First-principles data

* Al3Ru2 (space group I4/mmm, #139), under uniaxial strain of -0.75% in the [100] direction: HSE06 density of states within about 0.2 eV of the Fermi level 0.185 states/eV per atom
* SSeZr (space group Cm, #8), with the lattice vectors of MoSSe: r2SCAN+D3(BJ) density of states within about 0.2 eV of the Fermi level 0.317 states/eV per atom
* GaY3Zn2 (space group P-3m1, #164), (0001) in-plane biaxial strain of +2.4%: r2SCAN+SOC density of states within about 0.2 eV of the Fermi level 0.741 states/eV per atom, energy relative to the unstrained cell 12.46 meV/atom, mean in-plane stress, positive in tension 3.500 GPa
* GaY (space group Cmcm, #63), under uniaxial strain of +1% in the [100] direction: BEEF-vdW density of states within about 0.2 eV of the Fermi level 0.840 states/eV per atom, mean Fermi velocity 2.934 10⁵ m/s
* Cu6TaTi2 (space group P6/mmm, #191), 1.5 GPa: vdW-DF-cx density of states within about 0.2 eV of the Fermi level 0.495 states/eV per atom
* BiPd5Zn (space group P4/mmm, #123), (001) in-plane biaxial strain of +3%: GGA-PBEsol (remark: doubtful) density of states within about 0.2 eV of the Fermi level 0.625 states/eV per atom, energy relative to the unstrained cell 9.131 meV/atom
* As2TiV (space group Pmc2_1, #26), with the lattice vectors of VCrAs2: optB86b-vdW density of states within about 0.2 eV of the Fermi level 0.723 states/eV per atom
* InMgPdZr (space group F-43m, #216): vdW-DF-cx density of states within about 0.2 eV of the Fermi level 0.447 states/eV per atom, mean Fermi velocity 5.154 10⁵ m/s
* S3Sn2Te (space group P3m1, #156): vdW-DF3-opt2 density of states within about 0.2 eV of the Fermi level 0.313 states/eV per atom
* AuCu3 (space group I4/mmm), +4.5% uniaxial strain along [001], other dimensions held: GGA-PBEsol density of states within about 0.2 eV of the Fermi level 0.289 states/eV per atom, mean Fermi velocity 10.26 10⁵ m/s, energy relative to the unstrained cell 13.27 meV/atom, uniaxial stress, positive in tension 8.383 GPa
* AlBaIn2Mn (space group P4/mmm, #123): r²SCAN density of states within about 0.2 eV of the Fermi level 0.385 states/eV per atom
* MnPd3Zr4 (space group P4/mmm, #123): HISS density of states within about 0.2 eV of the Fermi level 0.614 states/eV per atom